First-principles data

Compound & Case & Theory & Remark & Initial-state O 1s binding-energy shift (relative to its element's mean in the defect-free film) [eV] & Initial-state O 1s binding-energy shift (relative to the same atom without the defect) [eV] \\
\hline
amorphous InGaZnO4 & O atom (bonded to 1 In, 1 Ga and 2 Zn; 3.00 Å from the defect) at an O vacancy holding one H (charge -1; as H on metal; the missing O was bonded to 2 Ga and 1 Zn; nearest metals Ga at 1.9 Å, Zn at 2.5 Å, Ga at 2.9 Å, Ga at 3.1 Å and In at 3.6 Å) & DFT-r2SCAN & not checked against measurements; a learned potential made the glass; metals trap two of the electrons, and in HSE06 such forms are almost never as stable as charge +1; includes a lasting rearrangement of the glass; without the cell's charged background, about 0.2 eV higher per unit of positive charge; with the core hole its sign may differ & -0.15 & 0.04 \\